DFT results

Crystal, Symmetry, System, Functional, Remark, Pressure derivative of the (+3/+2) level position above the valence-band maximum [meV/GPa], Rate of change with pressure of E_C − E_T for the (+3/+2) level [meV/GPa]
rhombohedral LaAlO3, "R-3c, no. 167", "nearest-neighbor V_O–Si_Al pair, most stable configuration of each charge state", r2SCAN, "rough, as the host's stress is far from linear; the pair may not be bound; not checked against measurements", -13, 7